Computed values

Q: What does HSE06 give for Sr3Mn2O5Cl2 (space group I4/mmm, #139)?
A: The highest Mn on-site moment magnitude within atom-centered spheres is 3.43 μB.